Calculated properties

Q: What does DFT (PBEsol) give for ordered Sc0.5Al0.5N in I4_1/amd (P = 4 GPa)?
A: The relative volume change is -1.698 %.

Task: estimate the r2SCAN meta-GGA result for 10H-CSi in P3m1 (P = 8 GPa).
Answer: relative volume change -3.244 %

Task: estimate the r2SCAN meta-GGA result for Ag2Au2BaCa in P-3m1 (P = 8 GPa).
Answer: relative volume change -11.72 %

Task: estimate the r2SCAN meta-GGA result for PdAu2Zn2 in R-3m (at 4.5 GPa).
Answer: relative volume change -2.966 %